Q: What does HSE06+D3(BJ) give for HfTiSe2Te2 (No. 156)?
A: The calculated energy band gap is 0.00 eV.